First-principles data

According to DFT-HSE06, interstitial N in Bi$_{3}$SbTe$_{6}$ (R$\bar{3}$m, No. 166) (alloy with an ordered atomic arrangement) (remark: this charge state isn't settled) has a shortest N–Te bond length, q = -1 of 2.05 Å.